{"formula": "NiMn₃Ta₂", "sg": "No. 166", "xc": "r2SCAN+SOC", "magnetocrystalline anisotropy constant [MJ/m³]": 9.60, "magnetocrystalline anisotropy energy [meV per magnetic atom]": 1.7}
{"formula": "ilmenite-type lithium metaniobate", "xc": "r²SCAN", "effective mass of the hole polaron [m0]": 6.8}
{"formula": "Sr₃B₂S₆", "sg": "No. 15", "case": "manganese-for-strontium substitution, crystallographic site 8f, atomic coordinates (0.16, 0.49, 0.59)", "xc": "r2SCAN with HSE06 band edges", "charge-state transition level (+/0) referenced to the VBM [eV]": 0.52, "charge-state transition level (+/0) under the CBM [eV]": 2.79}
{"formula": "yttrium oxytelluride", "sg": "No. 139", "case": "fluorine-for-oxygen substitution, growth conditions giving the lowest defect formation energy", "xc": "r2SCAN with HSE06 band edges", "remark": "further charges may be stable", "formation energy in the 0 charge state with the Fermi level at the valence band maximum [eV]": 0.02}
{"formula": "dibarium trisilicate", "sg": "No. 4", "case": "neutral vacant silicon site, Wyckoff position 2a at (0.15, 0.93, 0.89), Si-rich limit", "xc": "r²SCAN", "E_f [eV]": 11.80}
{"formula": "OsTaZr", "sg": "No. 74", "xc": "r²SCAN", "Os-site Vzz [×10²¹ V/m²]": 21.8, "asymmetry parameter of the electric field gradient at Os": 0.90, "absolute value of eQV_zz/h at the osmium nucleus [MHz]": 452, "highest Os NQR frequency [MHz]": 255}
{"formula": "Li2AgNpSe4", "sg": "P2/m", "xc": "r²SCAN", "selenium 4p band centre (filled states only, Fermi level at zero) [eV]": -2.36}
{"formula": "MoWGaO₆", "sg": "No. 7", "xc": "r2SCAN+U", "E above hull [meV atom⁻¹]": 39}
{"formula": "Mn2C", "sg": "P-31m", "xc": "r²SCAN", "bulk elastic modulus [GPa]": 164}
{"formula": "In₂GeSe", "sg": "No. 122", "case": "vacant selenium site", "xc": "HSE", "remark": "further charges may be stable", "charge-state transition level (2+/0) referenced to the VBM [eV]": 0.39, "charge-state transition level (2+/0) under the CBM [eV]": 0.09}
{"formula": "Al₂AuHf", "sg": "No. 123", "case": "Mössbauer signal from 197Au nuclei", "xc": "r²SCAN", "quadrupole splitting ΔEQ of Au [mm/s]": 2.16, "Au-site Vzz [×10²¹ V/m²]": 20.4, "asymmetry parameter of the electric field gradient at Au": 0.00}
{"formula": "Bi₂Se₃O₁₀", "sg": "No. 15", "case": "neutral vacant selenium site, Wyckoff site 8f, x = 0.13, y = 0.43, z = 0.47, Se-rich chemical potential", "xc": "r²SCAN", "E_f [eV]": 3.76}
{"formula": "Ga₄ZnAs₄S", "sg": "No. 160", "xc": "r²SCAN", "rms thermal displacement of S atoms parallel to c at 298 K [Å]": 0.086, "root-mean-square displacement of sulfur perpendicular to the c axis at 298 K [Å]": 0.093}
{"formula": "CdSn0.9Si0.1As2", "sg": "I-42d", "case": "random alloy", "xc": "HSE", "computed band-gap energy [eV]": 0.37}
{"formula": "AuRhGd₂", "sg": "No. 38", "case": "Mössbauer signal from 197Au nuclei", "xc": "r²SCAN", "quadrupole splitting ΔEQ of Au [mm/s]": 1.80, "Au-site Vzz [×10²¹ V/m²]": 15.9, "asymmetry parameter of the electric field gradient at Au": 0.64}
{"formula": "stannite Cu₂CdGeTe₄(001)/cubic CsPbCl₃(100) heterojunction", "xc": "r2SCAN+rVV10 with HSE06 band edges", "remark": "this method missed its lab check", "conduction-band edge of Cu₂CdGeTe₄ above that of CsPbCl₃ [eV]": -0.15}
{"formula": "MnW₂Ti₂", "sg": "No. 139", "xc": "r²SCAN", "spin-wave stiffness coefficient [meV Å²]": 951, "exchange stiffness [pJ/m]": 8.9}
{"formula": "hexagonal NiMg₂", "sg": "No. 180", "xc": "r²SCAN", "width of the hyperbolic region [eV]": 0.00}
{"formula": "cadmium(II) oxalate", "sg": "No. 14", "case": "evaluated at temperature T = 300 K", "xc": "r²SCAN", "isotopically pure κph [W/(m K)]": 3.9, "lattice component of thermal diffusivity [mm²/s]": 1.8, "anharmonic phonon linewidth as a percentage of phonon frequency (weighted by heat capacity)": 2.4}
{"formula": "ordered Ba₀.₅Ca₀.₅Au₂", "sg": "No. 191", "xc": "r²SCAN", "Au-site Vzz [×10²¹ V/m²]": 23.1, "asymmetry parameter of the electric field gradient at Au": 0.00, "absolute value of eQV_zz/h at the gold nucleus [MHz]": 306, "highest Au NQR frequency [MHz]": 153}
{"formula": "IrCuPbO₅", "sg": "No. 12", "xc": "r2SCAN+U", "net magnetization [Bohr magnetons per atom]": 0.12}
{"formula": "ZnYGe", "sg": "No. 194", "case": "free carriers (electrons)", "xc": "HSE06+SOC", "thermoelectric power at 600 K and a carrier density of 1e+21 cm⁻³ [uV/K]": -12}
{"formula": "non-crystalline Ti₃₃.₃₃O₆₆.₆₇ (at.%)", "case": "chromium-for-titanium substitution", "xc": "HSE", "remark": "this method missed its lab check; a learned potential made the glass", "trap level σ over sites (vertical transition +2 → +1, energies from Ev) [eV]": 0.17}
{"formula": "zinc monoxide", "case": "boron-for-zinc substitution", "xc": "HSE", "remark": "further charges may be stable", "charge-state transition level (+/0) referenced to the VBM [eV]": 2.49}